Computed values

- HfPd9In2 [P4/mmm]: r²SCAN 5d-projected local density of states at the Fermi level per eV per hafnium atom 0.31, 4d-projected local density of states at the Fermi level per eV per palladium atom 0.42, 5s-projected local density of states at the Fermi level per eV per indium atom 0.13, 5p-projected local density of states at the Fermi level per eV per indium atom 0.13
- ScHfZn3 [Cmcm]: r²SCAN 3d-projected local density of states at the Fermi level per eV per scandium atom 1.37, 5d-projected local density of states at the Fermi level per eV per hafnium atom 1.37, 3d-projected local density of states at the Fermi level per eV per zinc atom 0.020
- FeRhPd2 [Pmmn]: r²SCAN 3d-projected local density of states at the Fermi level per eV per iron atom 0.40, 4d-projected local density of states at the Fermi level per eV per rhodium atom 0.92, 4d-projected local density of states at the Fermi level per eV per palladium atom 0.43
- FeRu3Si2 [P4/mmm]: r²SCAN 3d-projected local density of states at the Fermi level per eV per iron atom 0.50, 4d-projected local density of states at the Fermi level per eV per ruthenium atom 0.30, 3p-projected local density of states at the Fermi level per eV per silicon atom 0.088
- ScAu8Ga2 [P-1]: r²SCAN 3d-projected local density of states at the Fermi level per eV per scandium atom 0.63, 5d-projected local density of states at the Fermi level per eV per gold atom 0.075, 4s-projected local density of states at the Fermi level per eV per gallium atom 0.12, 4p-projected local density of states at the Fermi level per eV per gallium atom 0.28
- Ag3Zn13 [Amm2]: r²SCAN 4d-projected local density of states at the Fermi level per eV per silver atom 0.048, 3d-projected local density of states at the Fermi level per eV per zinc atom 0.009
- Zr5FeRh2 [Pbam]: r²SCAN 4d-projected local density of states at the Fermi level per eV per zirconium atom 0.76, 3d-projected local density of states at the Fermi level per eV per iron atom 0.21, 4d-projected local density of states at the Fermi level per eV per rhodium atom 0.27
- rubidium tetrachlorochromate(II) [I4/mmm]: r2SCAN+U+rVV10 3d-projected local density of states at the Fermi level per eV per chromium atom 0.51, 3p-projected local density of states at the Fermi level per eV per chlorine atom 0.040